{"compound": "amorphous Si₃N₄ film surface with NH₂ and NH site densities of 4.3 and 4.3 nm⁻², respectively", "system": "bis(ethylcyclopentadienyl)ruthenium adsorbed on a full inhibitor layer of butylamine (bound by BuNH2 → C4H11N*; 1.7 per nm²), less one molecule per cell,, 1.16 nm² surface unit cell", "method": "transition-state theory on HSE06-D3(BJ)//r2SCAN+rVV10", "remark": "not checked against measurements; one patch of a glass that a learned potential made; the slab has a lower form; with estimated vibrations", "activation energy of non-dissociative desorption at 250 °C (Arrhenius) [eV]": 1.01, "log10 k_des (k_des in s⁻¹) for desorption of the intact molecule at 150 °C": 6.2, "log10 k_des (k_des in s⁻¹) for desorption of the intact molecule at 250 °C": 8.5, "log10 k_des (k_des in s⁻¹) for desorption of the intact molecule at 350 °C": 10.0}
{"compound": "clean W(110)", "system": "Mo(CO)6 adsorbed on a full inhibitor layer of hexafluoroacetylacetone (enol) (bound by Hhfac → C5HO2F6* + ½ H2; 2.0 per nm²), 1.48 nm² surface unit cell", "method": "transition-state theory on optB88-vdW//r2SCAN+rVV10", "remark": "not checked against measurements; with estimated vibrations", "activation energy of non-dissociative desorption at 250 °C (Arrhenius) [eV]": 0.83, "log10 k_des (k_des in s⁻¹) for desorption of the intact molecule at 150 °C": 9.6, "log10 k_des (k_des in s⁻¹) for desorption of the intact molecule at 250 °C": 11.5, "log10 k_des (k_des in s⁻¹) for desorption of the intact molecule at 350 °C": 12.8}
{"compound": "clean Ru(0001)", "system": "methanethiol adsorbed, 1.01 nm² surface unit cell", "method": "transition-state theory on rev-vdW-DF2//r2SCAN+rVV10", "remark": "this method missed its lab check on desorption", "activation energy of non-dissociative desorption at 250 °C (Arrhenius) [eV]": 1.47, "log10 k_des (k_des in s⁻¹) for desorption of the intact molecule at 150 °C": -0.3, "log10 k_des (k_des in s⁻¹) for desorption of the intact molecule at 250 °C": 3.0, "log10 k_des (k_des in s⁻¹) for desorption of the intact molecule at 350 °C": 5.3, "log10 k_des (k_des in s⁻¹) for desorption of the intact molecule at 450 °C": 6.9}
{"compound": "methylated amorphous SiO2 (a model of SiOCH), with 2.8 Si-CH3 and 1.4 OH per nm²", "system": "dimethylbis(methylcyclopentadienyl)hafnium adsorbed, 1.45 nm² cell", "method": "transition-state theory on ωB97M-V//r2SCAN+rVV10", "remark": "not checked against measurements; one patch of a glass that a learned potential made; the slab may have a lower form", "activation energy of non-dissociative desorption at 250 °C (Arrhenius) [eV]": 0.77, "log10 k_des (k_des in s⁻¹) for desorption of the intact molecule at 150 °C": 8.5, "log10 k_des (k_des in s⁻¹) for desorption of the intact molecule at 250 °C": 10.3, "log10 k_des (k_des in s⁻¹) for desorption of the intact molecule at 350 °C": 11.4, "log10 k_des (k_des in s⁻¹) for desorption of the intact molecule at 450 °C": 12.3}
{"compound": "OH-terminated amorphous Al₂O₃ (7.2 OH nm⁻²)", "system": "trimethylaluminium adsorbed on a full inhibitor layer of acetic acid (bound by AcOH + OH* → C2H3O2* + H2O; 5.4 per nm²), 1.11 nm² surface unit cell", "method": "transition-state theory on r2SCAN+rVV10", "remark": "not checked against measurements; one patch of a glass that a learned potential made; the reference layer relaxed to a lower form; the slab has a lower form; with estimated vibrations", "activation energy of non-dissociative desorption at 250 °C (Arrhenius) [eV]": 1.31, "log10 of the attempt frequency for molecular desorption in s⁻¹ at 250 °C": 19.0, "log10 k_des (k_des in s⁻¹) for desorption of the intact molecule at 150 °C": 3.4, "log10 k_des (k_des in s⁻¹) for desorption of the intact molecule at 250 °C": 6.4, "log10 k_des (k_des in s⁻¹) for desorption of the intact molecule at 350 °C": 8.4}
{"compound": "H/O/TiN(111) with a full O layer on the next-layer N sites and an H:O ratio of 1:3, H sitting on O", "system": "tetrakis(dimethylamido)hafnium adsorbed, 0.93 nm² surface unit cell", "method": "transition-state theory on r2SCAN+rVV10", "remark": "not checked against measurements; a lower, reacted state exists", "activation energy of non-dissociative desorption at 250 °C (Arrhenius) [eV]": 0.55, "log10 of the attempt frequency for molecular desorption in s⁻¹ at 250 °C": 18.2, "log10 k_des (k_des in s⁻¹) for desorption of the intact molecule at 150 °C": 11.6, "log10 k_des (k_des in s⁻¹) for desorption of the intact molecule at 250 °C": 12.9}
{"compound": "clean Mo(110)", "system": "MoCl5 adsorbed on a full inhibitor layer of benzenethiol (bound by PhSH → C6H5* + S* + ½ H2; 2.0 per nm²), 1.54 nm² surface unit cell", "method": "transition-state theory on optB88-vdW//r2SCAN+rVV10", "remark": "not checked against measurements; with estimated vibrations", "activation energy of non-dissociative desorption at 400 °C (Arrhenius) [eV]": 2.30, "log10 k_des (k_des in s⁻¹) for desorption of the intact molecule at 250 °C": -4.1, "log10 k_des (k_des in s⁻¹) for desorption of the intact molecule at 400 °C": 0.9, "log10 k_des (k_des in s⁻¹) for desorption of the intact molecule at 550 °C": 4.0}
{"compound": "OH-terminated amorphous HfO₂ (6.7 OH nm⁻²)", "system": "TiCl4 adsorbed, 1.19 nm² surface unit cell", "method": "transition-state theory on r2SCAN+rVV10", "remark": "not checked against measurements; includes a surface proton's move; one patch of a glass that a learned potential made; the adsorbed molecule has a nearly broken bond", "activation energy of non-dissociative desorption at 250 °C (Arrhenius) [eV]": 2.12, "log10 of the attempt frequency for molecular desorption in s⁻¹ at 250 °C": 18.3, "log10 k_des (k_des in s⁻¹) for desorption of the intact molecule at 150 °C": -6.9, "log10 k_des (k_des in s⁻¹) for desorption of the intact molecule at 250 °C": -2.1, "log10 k_des (k_des in s⁻¹) for desorption of the intact molecule at 350 °C": 1.2, "log10 k_des (k_des in s⁻¹) for desorption of the intact molecule at 450 °C": 3.5}